compound & symmetry & system & theory & remark & result \\
\hline
MoSi2 & I4/mmm, tetragonal & free-standing (101) nanofilm (thickness 1.19 nm), 12 atomic layers, Si termination top and bottom, bulk-truncated d12(Si–Mo) = 0.99 Å, ordered H adatoms (7.4 nm⁻²) on the top face only & RPBE on rescaled r2SCAN geometries & not checked against measurements & E_ads per H atom (vs. ½ H2, negative = exothermic, ZPE excluded) -0.39 eV \\
α-phase Al2O3(0001) surface after hydroxylation, with an areal density of bridging OH of 15.3 nm⁻² & - & reaction W(CO)6 → W(CO)5* + CO (neutral ligand's displacement), periodic surface cell, 1.37 nm² & transition-state theory on ωB97M-V//r2SCAN+rVV10 & not checked against measurements; a lower path may exist & log k (base 10, s⁻¹) referenced to the adsorbed state, T = 300 °C -0.4; log k (base 10, s⁻¹) referenced to the adsorbed state, T = 400 °C 1.6 \\
In-Ga-Zn oxide (amorphous, 4:2:3 metal atomic ratio) & - & metal with a share of the trapped electrons at an O vacancy holding one H (charge -1; with two electrons trapped on metals) & LAK on r2SCAN geometries & such values missed their lab check; a learned potential made the glass; most sites may ionize in a larger cell; some sites include a lasting rearrangement of the glass; most sites are probably less stable than at charge +1 & magnitude of the ⁷¹Ga quadrupole coupling constant C_Q, averaged over 5 sites where the metal is Ga 23.7 MHz; magnitude of the weakest ⁷¹Ga NMR quadrupolar coupling C_Q among 5 such Ga sites 17.1 MHz; absolute ⁷¹Ga C_Q (highest of 5 sites where that metal is Ga) 33.9 MHz; std. dev. (1σ) of abs(C_Q) for ⁷¹Ga over 5 sites where the atom is Ga 7.5 MHz \\
Si(100)-(2×1), with one NH2 and one H on each dimer, and every NH2 on the same side of the row & - & surface Si atom (bonded to H and 2 Si, and to F of the adsorbate; 1.6 Å below the adsorbate-free surface's top heavy atom) beside reacted SF6 (split into F4S (with no bond to the surface) and 2 × F (on Si)), coverage 0.85 per nm² & r2SCAN+rVV10 & other products may be lower & bonded Si–H distance 1.50 Å; internuclear distance of the silicon-silicon bond 2.35 Å; bond length between surface Si and adsorbate F 1.61 Å \\
galena (PbS) & - & carbon atom occupying a lead lattice site (C_Pb) & DD-RSH-CAM & this charge state isn't settled & nearest-neighbour C–S distance, charge state +2 1.70 Å; magnitude of the C displacement from its lattice site for defect charge +2 1.42 Å \\
reactant complex (RC) for the ligand-exchange reaction InF3 + BCl3 → InClF2 + BCl2F in the gas phase & - & spin multiplicity 1 & ωB97X-D3(BJ) & - & molar entropy at 298 K and 1 bar referenced to the isolated reactants -134.2 J/(mol K); net charge of the first reactant fragment from Hirshfeld population analysis -0.29 e \\
zinc-blende GaP & F-43m & N on P's site next to O on P's site, charge -1, C1 symmetry, local vibrational mode: the 2nd highest of 5 & r2SCAN & the cell may be too small & vibrational frequency in the harmonic approximation 517 1/cm; harmonic vibrational frequency (64-site supercell, single k-point) 525 1/cm; harmonic LVM frequency with the defect's ¹⁶O replaced by ¹⁸O 490 1/cm \\
GaAlSb2 & P-4m2, tetragonal & indium atom occupying a gallium lattice site (In_Ga), alloy with ordered site occupancies, growth conditions best suited to forming the defect, μ_In − μ_In(elemental) = 0 eV, μ_Ga − μ_Ga(elemental) = -0.01 eV & r2SCAN+rVV10 with HSE06 band edges & not checked against measurements & formation energy at the VBM for charge state 0 0.06 eV; defect formation energy at mid-gap 0.06 eV \\
O vacancy near the interface of Hf0.5Zr0.5O2/SiO2 on Si(001) & - & 0.1 Å into the amorphous Hf0.5Zr0.5O2 from interface 2, the first interface of SiO2 with Hf0.5Zr0.5O2, at a site bonded to 1 Si + 2 Zr & TASK & one site in one model; shallow levels aren't counted; the defect moves or rebonds away from this site; includes a wider rearrangement of the stack; a lower state of another sort isn't counted; a lower structure may be missing & charge state of lowest formation energy with EF at the silicon valence band edge 2 e; stable defect charge at the n-type limit of the Si gap (EF = E_CBM) 0.00 e \\
rutile TiO2 & P42/mnm & Pt on Ti's site, net spin 2 μB at charge +2 and 1 μB at charge +1 & HSE06 & the spin is unsure; depends on the cell's size; the host itself traps this carrier about as well & (+/2+) charge transition level above the VBM 0.53 eV; (+/2+) charge transition level below the CBM 2.89 eV \\
monoclinic HfO2 & - & hydrogen interstitial neighboring an oxygen self-interstitial (H_i–O_i), net magnetization 1 μB (q = +2), 0 μB (q = +1), metastable geometry for q = +1 & HISS & the pair isn't bound at some charges; one charge is only metastable; such values missed their lab check & ΔE_rel at q = +1, initial geometry q = +2 1.80 eV \\
first transition state (TS1) for HF2⁻ attack on SiF3-OSi(OH)3 (a cluster representing SiO2) leading to Si–O bond rupture in water & - & 6 further explicit waters, etchant at 1 mol/L, associative path; at this point: Si-F forms & B3LYP-D4/C-PCM & - & Si–O distance to the leaving group 1.589 Å; abs(ν_imag) 101 1/cm; length of the forming Si–F bond 2.316 Å; angle between the incoming and leaving groups at the reaction center 82 ° \\
In-Ga-Zn oxide (amorphous, 2:1:3 metal atomic ratio) & - & In atom (with a share of the trapped electrons; neighbours O at 2.09, 2.14, 2.16 and 2.54 Å; nearest metal Zn at 2.52 Å; 1.72 Å from the defect) at an O vacancy (charge 0; the missing O was bonded to 3 In and 1 Zn; nearest metals In at 1.7 Å, Zn at 1.9 Å, In at 2.5 Å, In at 2.6 Å and In at 3.2 Å) & LAK on r2SCAN geometries & such values missed their lab check, which had only other elements; a learned potential made the glass; includes a lasting rearrangement of the glass & indium-115 quadrupolar coupling C_Q 396 MHz; EFG asymmetry parameter η 0.53 \\
diffusion of the pair of substitutional S and a vacancy on Al sites in bulk θ-CuAl2 & - & - & RPBE & the same calculation in r2SCAN missed its lab check & migration energy 0.80 eV \\
beta-Ga2O3 (010) (clean surface) & - & C atom (in C2H5; bonded to 2 H and C, and to Ga of the surface) of reacted ZnEt2 (split into C2H5Zn (on Ga and O) and C2H5 (on Ga)), coverage = 0.73/nm2 & HSE06 ΔSCF on r2SCAN+rVV10 geometries & not checked against measurements; the surface is metastable, as it has a lower form; other products may be lower & C 1s XPS binding-energy shift relative to C bonded to 2 H, C and Zn in gas-phase DEZn 0.02 eV \\
Co & Fm-3m & Ge on Co's site & PBEsol & the same calculation in RPBE missed its lab check & defect relaxation volume 1.8 Å^3; rate of change of formation energy with (111) in-plane biaxial tensile strain -38 meV/%; ∂E_form/∂ε for [100] uniaxial loading with free lateral relaxation, tensile strain positive -7 meV/% \\
m-ZrO2 & - & niobium atom occupying a zirconium lattice site neighboring a scandium atom occupying a zirconium lattice site (Nb_Zr–Sc_Zr), charge -1, spin 1/2, about C1 symmetry, nucleus: Sc with 7 O at 2.07 to 2.32 Å, part of the defect, 3.87 Å from the atom with the most spin & PBEsol on HSE06 geometries & - & Voronoi spin population of the atom 0.007 electrons \\
Rh(111) with no preadsorbed species & - & band of the antisymmetric Rh-C stretch of C bonded to O and three Rh (mixed with the skeletal bend at C bonded to O and three Rh; one mode per cell) at the reacting site after the step Ni(CO)4 → Ni(CO)3* + CO*, supercell cross-section 1.0 nm² & PBEsol & not checked against measurements; the product may have lower forms & IR band intensity per simulation cell (electric field along the surface normal) 0.0 km/mol \\
monolayer MoS2 with top-side S vacancies at one per 16 top S sites & - & etch step SF4(g) → F (on 3 Mo) + SF3 (near the surface, with no covalent bond to it) (SF4 breaking its S-F bond), supercell cross-section 1.40 nm² & r2SCAN+rVV10 & - & ZPE correction to Ea (adsorbed state → TS) -0.03 eV; ΔE_ZPE of the transition state vs. separated reactants -0.02 eV; zero-point contribution to the adsorption energy of the reactant 0.01 eV \\
diamond (C) & - & substitutional sulfur dopant (S_C), neutral charge state & HSE06 (partly with r2SCAN force constants) + T-matrix & not checked against measurements; from a small supercell, whose images affect the defect strongly; the force constants are rough & frequency of the lowest phonon-scattering resonance, sharp or broad, determined from scattering phase shifts 9.4 THz \\
α-GaN & - & aluminum atom occupying a gallium lattice site neighboring a tin atom occupying a gallium lattice site (Al_Ga–Sn_Ga), defect charge of +1 & r2SCAN & such values missed their lab check & initial-state N 1s core-level shift ΔEB with respect to the perfect crystal for the atom at 1.1 Å from the defect centre 0.64 eV; initial-state N 1s core-level shift ΔEB with respect to the perfect crystal for the atom at 2.4 Å from the defect centre 0.20 eV; initial-state N 1s core-level shift ΔEB with respect to the perfect crystal for the atom at 2.5 Å from the defect centre 0.19 eV; N 1s core-electron binding energy shift ΔCEBE referenced to defect-free bulk (initial-state model, mean of 2 atoms at a distance of 2.6 Å from the defect centre) 0.79 eV; initial-state N 1s core-level shift ΔEB with respect to the perfect crystal for the atom at 3.3 Å from the defect centre 0.09 eV; initial-state N 1s core-level shift ΔEB with respect to the perfect crystal for the atom at 3.5 Å from the defect centre 0.80 eV \\
amorphous SiO2 with a surface OH density of 4.1 nm⁻² & - & band of the rock of CH3 bonded to N (one mode per cell) at the reacting site after the step O-H* + (O)2Hf(NEtMe)2* → (O)3Hf(NEtMe)* + HNEtMe (earlier: Hf(NEtMe)4 binds at O-H and loses NEtMe as HNEtMe, then the grafted group loses NEtMe as HNEtMe to another O-H), supercell cross-section 1.5 nm² & PBEsol & not checked against measurements; one small patch, and a learned potential made the glass; the product may have lower forms; rough, from few k-points & IR band intensity per simulation cell (sum over both field directions parallel to the surface) 2.6 km/mol \\
amorphous gallium-zinc oxide (5:1 Ga:Zn) & - & Ga atom (bonded to 4 O; 3.38 Å from the defect) at an O vacancy holding two H (charge +2; as one H on metal and a hydroxyl; the missing O was bonded to 2 Ga and 1 Zn; nearest metals Ga at 1.8 Å, Ga at 2.1 Å, Zn at 2.5 Å, Ga at 2.9 Å and Ga at 3.1 Å) & r2SCAN & such values missed their lab check; a learned potential made the glass; the sign means little, as η is near 1 & quadrupole interaction constant C_Q of the ⁷¹Ga nucleus -29.7 MHz; EFG asymmetry parameter η 0.92 \\
gaseous SnMe3(SiMe3) & - & name: trimethyl(trimethylsilyl)tin & G0W0@ωB97X-D3(BJ)//ωB97X-D3(BJ) & - & vertical ionization energy from occupied level 1 (counted from the HOMO, degenerate levels as one) 8.7 eV \\